CaNiRhAs2 (I-4m2, #119) by r2SCAN meta-GGA → real permittivity ε′ at 633 nm 2.8, imaginary dielectric function ε2(633 nm) 14
Ba2PtZn3Sn4 (P-4m2, #115) by r2SCAN meta-GGA → real permittivity ε′ at 633 nm 0.76, imaginary dielectric function ε2(633 nm) 21